Computed values

With r²SCAN, we obtain for a sheet of ZrSnS2Se2 (+0.5% biaxial strain in its plane) an ionization potential of 6.58 eV.
Calculations on GeSiO₄ in No. 7 ((001) plane strained biaxially by +3%) with DFT-LDA yield a volume of 15.3 Å³ per atom.
As measured, CrTe (P63/mmc) has a saturation moment per atom of 1.2 μB (hexagonal pyrrhotite structure, 0 K). Calculations on NiAs-type chromium monotelluride with r²SCAN yield a net magnetic moment of 2.00 μB per atom.
Calculations on CdMnS₂ in No. 8 with DFT-LDA (remark: doubtful) yield a hole mass (harmonic mean over directions) of 0.649 m_e.